{"compound": "Ti3Nb2Al2C3", "space_group": "R3m", "system": "neutral C vacancy (site 2 of 3), 40-atom cell, from the pure elements", "method": "r2SCAN+D3(BJ)", "defect formation energy [eV]": 2.66}
{"compound": "Sr4Ti2MoRuO12", "space_group": "I4/mmm", "method": "HSE12s", "bulk elastic modulus [GPa]": 191}
{"compound": "orthorhombic neptunium (001) surface", "system": "film thickness 5.9 Å", "method": "PBEsol", "electronic DOS in a window of about ±0.2 eV centered on the Fermi energy [states/eV per atom]": 2.759}
{"compound": "MnGe2", "space_group": "I4/mcm", "system": "(101) surface, 13.2 Å film", "method": "r2SCAN", "magnetization M [μB/atom]": 0.90}
{"compound": "indium(II) iodide (001) surface", "space_group": "#52", "system": "film thickness 5.5 Å", "method": "r2SCAN", "calculated minimum direct band gap [eV]": 2.557}
{"compound": "ZnCoZr (10-10) surface", "space_group": "#189", "system": "film thickness 5.9 Å", "method": "HSE06", "electronic DOS in a window of about ±0.2 eV centered on the Fermi energy [states/eV per atom]": 0.594}
{"compound": "InHf2N", "space_group": "#166", "system": "substitutional oxygen on the nitrogen site (O_N), 1 out of 7", "method": "rMS-RPBEl", "remark": "doubtful: it includes the strain energy of another functional's geometry", "substitution energy [eV]": -0.59}
{"compound": "Na6WP4", "space_group": "P63mc", "system": "As substituting for P (7-fold site), 1 in 16", "method": "PBEsol", "substitution energy [eV]": 0.12}